{"compound": "NbV4B6", "space_group": "Cmmm", "system": "Mo substituting for V (site 2 of 2), 1 in 16", "method": "PBEsol", "lattice parameter along the a axis [Å]": 3.002, "b lattice parameter [Å]": 21.36, "unit-cell edge length c [Å]": 3.095, "⟨d⟩ from the doped site to its 7 NNs [Å]": 2.294, "lattice volume change on a per-atom basis [%]": 0.658}
{"compound": "Sn₄Pb₈S₉BrSe₂", "space_group": "Cm", "system": "closely spaced dopants", "method": "LDA", "remark": "doubtful: a label or description may not fit the structure that was computed", "pair interaction energy E_int (negative values indicate attraction) [eV]": 0.203}